r2SCAN+U+rVV10 predicts that triclinic C<sub>6</sub>H<sub>12</sub>K<sub>2</sub>MnN<sub>8</sub>O<sub>16</sub> (P-1) has a mean K Bader volume of 19.3 Å³, a mean Mn Bader volume of 10.0 Å³, a mean C Bader volume of 7.3 Å³, a mean O Bader volume of 16.8 Å³, a mean N Bader volume of 9.7 Å³ and a mean H Bader volume of 1.8 Å³.
r2SCAN+rVV10 gives orthorhombic Sr<sub>2</sub>GeTeSe<sub>5</sub> (Cmc2<sub>1</sub>) a mean Sr Bader volume of 19.9 Å³, a mean Ge Bader volume of 17.5 Å³, a mean Te Bader volume of 27.3 Å³ and a mean Se Bader volume of 33.1 Å³.
r²SCAN predicts that orthorhombic Y<sub>4</sub>N<sub>3</sub>F (Cmmm) has a mean Y Bader volume of 14.0 Å³, a mean N Bader volume of 16.3 Å³ and a mean F Bader volume of 12.5 Å³.
r²SCAN gives tetragonal Ti<sub>2</sub>AgZn<sub>3</sub> (P4/mmm) a mean Ti Bader volume of 12.3 Å³, a mean Ag Bader volume of 17.3 Å³ and a mean Zn Bader volume of 16.9 Å³.
r²SCAN gives monoclinic AuInS<sub>2</sub> (P2/c) a mean Au Bader volume of 26.9 Å³, a mean In Bader volume of 15.3 Å³ and a mean S Bader volume of 24.1 Å³.
r²SCAN predicts that cubic Ti<sub>3</sub>V<sub>3</sub>N (Fd-3m) has a mean Ti Bader volume of 11.4 Å³, a mean V Bader volume of 15.8 Å³ and a mean N Bader volume of 11.9 Å³.
r2SCAN+U predicts that tetragonal Rb<sub>4</sub>NaNp<sub>3</sub>O<sub>12</sub> (I4/mmm) has a mean Rb Bader volume of 23.0 Å³, a mean Na Bader volume of 8.9 Å³, a mean Np Bader volume of 13.8 Å³ and a mean O Bader volume of 15.2 Å³.
r²SCAN predicts that tetragonal TiNbAu<sub>4</sub> (P4/mmm) has a mean Ti Bader volume of 10.3 Å³, a mean Nb Bader volume of 14.1 Å³ and a mean Au Bader volume of 19.9 Å³.
r²SCAN gives Ni3AsP (P21/c) a mean Ni Bader volume of 10.6 Å³, a mean As Bader volume of 18.0 Å³ and a mean P Bader volume of 13.4 Å³.
r²SCAN predicts that tetragonal TaPt<sub>6</sub>Ag (P4/mmm) has a mean Ta Bader volume of 11.4 Å³, a mean Pt Bader volume of 16.6 Å³ and a mean Ag Bader volume of 13.9 Å³.
r²SCAN predicts that Mg3Cu4P4 (Immm) has a mean Mg Bader volume of 5.8 Å³, a mean Cu Bader volume of 12.8 Å³ and a mean P Bader volume of 22.9 Å³.
r2SCAN+rVV10 predicts that orthorhombic S<sub>8</sub>O (Pca2<sub>1</sub>) has a mean S Bader volume of 23.9 Å³ and a mean O Bader volume of 16.2 Å³.
r2SCAN+rVV10 predicts that triclinic C<sub>11</sub>H<sub>8</sub>O<sub>4</sub> (P-1) has a mean C Bader volume of 9.2 Å³, a mean H Bader volume of 6.0 Å³ and a mean O Bader volume of 15.3 Å³.
r²SCAN gives monoclinic Sr<sub>2</sub>Ca<sub>3</sub>Ag<sub>4</sub> (P2<sub>1</sub>/c) a mean Sr Bader volume of 23.5 Å³, a mean Ca Bader volume of 16.8 Å³ and a mean Ag Bader volume of 43.1 Å³.
r²SCAN predicts that tetragonal YGeSe (P4/nmm) has a mean Y Bader volume of 15.0 Å³, a mean Ge Bader volume of 24.1 Å³ and a mean Se Bader volume of 28.6 Å³.
r²SCAN predicts that monoclinic Cs<sub>2</sub>KFe(CN)<sub>6</sub> (P2<sub>1</sub>/c) has a mean Cs Bader volume of 40.0 Å³, a mean K Bader volume of 21.0 Å³, a mean Fe Bader volume of 7.8 Å³, a mean C Bader volume of 11.2 Å³ and a mean N Bader volume of 24.5 Å³.
r²SCAN gives orthorhombic IrAu<sub>2</sub>Sn<sub>6</sub> (Immm) a mean Ir Bader volume of 24.9 Å³, a mean Au Bader volume of 25.4 Å³ and a mean Sn Bader volume of 23.2 Å³.
r²SCAN gives hexagonal Ti<sub>3</sub>Pt<sub>2</sub>Ga<sub>3</sub> (P-62m) a mean Ti Bader volume of 10.2 Å³, a mean Pt Bader volume of 21.9 Å³ and a mean Ga Bader volume of 17.9 Å³.
r²SCAN predicts that Ca2Zn6Si3 (P-62m) has a mean Ca Bader volume of 13.9 Å³, a mean Zn Bader volume of 16.7 Å³ and a mean Si Bader volume of 23.2 Å³.
r²SCAN gives monoclinic Y<sub>6</sub>RhSe<sub>3</sub>S<sub>2</sub> (C2/m) a mean Y Bader volume of 15.7 Å³, a mean Rh Bader volume of 32.8 Å³, a mean Se Bader volume of 31.8 Å³ and a mean S Bader volume of 27.6 Å³.
r²SCAN predicts that LaSc2MgPd4 (R-3m) has a mean La Bader volume of 23.1 Å³, a mean Sc Bader volume of 11.4 Å³, a mean Mg Bader volume of 5.6 Å³ and a mean Pd Bader volume of 26.8 Å³.
r²SCAN gives orthorhombic HfTi<sub>2</sub>S (Cmcm) a mean Hf Bader volume of 18.4 Å³, a mean Ti Bader volume of 13.5 Å³ and a mean S Bader volume of 18.9 Å³.
r2SCAN+rVV10 predicts that rhombohedral NaTlBr<sub>2</sub> (R-3m) has a mean Na Bader volume of 9.7 Å³, a mean Tl Bader volume of 31.9 Å³ and a mean Br Bader volume of 40.1 Å³.
r²SCAN gives monoclinic KCr<sub>3</sub>S<sub>5</sub> (C2/m) a mean K Bader volume of 21.3 Å³, a mean Cr Bader volume of 9.6 Å³ and a mean S Bader volume of 24.5 Å³.
r²SCAN gives hexagonal Mn<sub>3</sub>Sn a mean Mn Bader volume of 14.3 Å³ and a mean Sn Bader volume of 23.0 Å³.
r2SCAN+U+rVV10 gives rhombohedral Na<sub>2</sub>LiVBr<sub>6</sub> (R3) a mean Na Bader volume of 9.7 Å³, a mean Li Bader volume of 4.0 Å³, a mean V Bader volume of 10.4 Å³ and a mean Br Bader volume of 37.3 Å³.
r²SCAN gives hexagonal Mg<sub>4</sub>RhPtSi<sub>2</sub> (P-6m2) a mean Mg Bader volume of 6.2 Å³, a mean Rh Bader volume of 33.7 Å³, a mean Pt Bader volume of 35.3 Å³ and a mean Si Bader volume of 20.0 Å³.
r²SCAN gives cubic MgCoRuSn (F-43m) a mean Mg Bader volume of 5.1 Å³, a mean Co Bader volume of 15.3 Å³, a mean Ru Bader volume of 21.6 Å³ and a mean Sn Bader volume of 18.1 Å³.
r2SCAN+rVV10 gives LaPu2I6 (C2/m) a mean La Bader volume of 24.6 Å³, a mean Pu Bader volume of 25.6 Å³ and a mean I Bader volume of 46.1 Å³.
r2SCAN+rVV10 gives monoclinic C<sub>6</sub>H<sub>6</sub>Cl<sub>2</sub>KNO<sub>3</sub>S (P2<sub>1</sub>/c) a mean K Bader volume of 19.1 Å³, a mean C Bader volume of 10.6 Å³, a mean O Bader volume of 18.0 Å³, a mean N Bader volume of 15.3 Å³, a mean H Bader volume of 4.9 Å³ and a mean S Bader volume of 5.6 Å³.
r²SCAN predicts that trigonal FeTi<sub>3</sub>S<sub>6</sub> (P-31c) has a mean Fe Bader volume of 10.4 Å³, a mean Ti Bader volume of 9.1 Å³ and a mean S Bader volume of 23.7 Å³.
r2SCAN+rVV10 predicts that 1T-Ta<sub>2</sub>CS<sub>2</sub> has a mean Ta Bader volume of 11.3 Å³, a mean C Bader volume of 11.8 Å³ and a mean S Bader volume of 22.8 Å³.